{"formula": "LaRh2", "sg": "P63/mmc", "case": "(10-10) surface, 9.3 Å film", "xc": "HSE", "electron work function [eV]": 2.64}
{"formula": "NiSn2 (0 1 0) surface", "sg": "Pnma", "case": "6.0 Å thick layer", "xc": "GGA-PBEsol", "electron work function [eV]": 4.26}
{"formula": "SiS2", "case": "film, in (010) orientation,, roughly 12 Å in thickness, outermost S sites occupied by O", "xc": "DFT-LDA", "ionization potential (IP) [eV]": 6.84}
{"formula": "Ti2TaRu3 (0 1 0) surface", "sg": "Cmmm", "case": "19.5 Å thick layer", "xc": "optB88-vdW", "density of states N(E) averaged over approximately EF ± 0.2 eV [states/eV per atom]": 0.595}
{"formula": "TiRhAl5", "sg": "P4/mmm", "case": "Ni atom occupying a Rh lattice site, 1 of 4 replaced", "xc": "HSE", "density of states N(E) averaged over approximately EF ± 0.4 eV [states/eV per atom]": 0.305}
{"formula": "TaIr5Al4", "sg": "P4/mmm", "case": "neutral Al on the Ir site (8-fold site), calculated in a cell of 40 atoms", "xc": "HSE", "density of states N(E) averaged over approximately EF ± 0.4 eV [states/eV per atom]": 0.180}
{"formula": "MoB", "sg": "I41/amd", "case": "(100) surface, 7.8 Å film", "xc": "HSE12s", "remark": "doubtful: it includes the strain energy of another functional's geometry", "E_surf [J/m2]": 4.15}
{"formula": "Pt2Ag5", "sg": "C2/m", "xc": "r²SCAN", "density of states N(E) averaged over approximately EF ± 0.2 eV [states/eV per atom]": 0.296}
{"formula": "RuIr4Co3 (1 1 0) surface", "sg": "P4/mmm", "case": "7.5 Å thick layer", "xc": "GGA-PBEsol", "electron work function [eV]": 5.31}
{"formula": "CsFeMo2O8", "sg": "P-3m1", "case": "neutral missing Mo atom, calculated in a cell of 36 atoms", "xc": "HISS", "remark": "not the ground state; doubtful", "calculated widest gap in the density of states around EF [eV]": 3.888}
{"formula": "In8GaBi2 (0 1 0) surface", "sg": "Immm", "case": "8.0 Å thick layer", "xc": "HSE", "remark": "doubtful: it includes the strain energy of another functional's geometry", "E_surf [J/m2]": 0.33}
{"formula": "Sc2Cu2Bi", "sg": "P4/mbm", "case": "(101) surface, 10.0 Å film", "xc": "vdW-DF3-opt2", "electron work function [eV]": 3.61}